ordered Hf0.5Zr0.5O2 in Pc, #7, Pt replacing Hf (Pt_{Hf}), μ_tot(q = -2) = 0 μB, μ_tot(q = -3) = 1 μB, q = -3 in a metastable atomic configuration by HSE (remark: one charge is never the lowest (negative U)) → transition level above valence band (-2/-3) 4.82 eV, transition level below conduction band (-2/-3) 0.80 eV
MgO in Fm-3m, N on O's site next to a vacancy of Mg, in its lowest form at each charge by DD-r2SCAN (remark: not checked against measurements) → transition level above valence band (-1/-2) 3.39 eV, pressure coefficient of the transition level's height above the valence band (-1/-2) 13 meV/GPa, pressure coefficient of the transition level's depth below the conduction band (-1/-2) 51 meV/GPa
vacancy on an inner site of N in free-standing monolayer WSi2N4 by rev-vdW-DF2 (remark: such values missed their lab check) → transition level above valence band (+1/0) 0.64 eV, transition level below conduction band (+1/0) 1.44 eV, transition level relative to the vacuum level (+1/0) -4.70 eV, transition level above valence band (0/-1) 1.40 eV, transition level below conduction band (0/-1) 0.68 eV, transition level relative to the vacuum level (0/-1) -3.94 eV
monoclinic hafnium oxide in P21/c, #14, Ru interstitial (Ru_{i}), μ_tot(q = 0) = 0 μB, μ_tot(q = -1) = 1 μB, q = -1 in a metastable atomic configuration by HSE (remark: one charge is never the lowest (negative U)) → transition level above valence band (0/-1) 5.45 eV, transition level below conduction band (0/-1) 0.27 eV